Computed values

compound; symmetry; functional; formation energy [eV/atom]
Rh8PdPt; P4/m; HSE06; 0.03
Cs2NaAsCl6; Fm-3m; WC; -1.78
RbSr2TlI6; R3; PET-OMAD-S+D3(BJ) (machine-learned potential); -1.72
β-CsSiH3; -; PET-OMAD-S (machine-learned potential); -0.18
Al4SbAs3; Pm-3m; r2SCAN; -0.13
Ti2ZrS4Se2; P3m1; HSE06+D3(BJ); -1.53
Zn3Al; P-6m2, #187; HSE06; 0.05
Ag2HgSnS2Se2; Fmm2, #42; PET-OMat-S (machine-learned potential); -0.24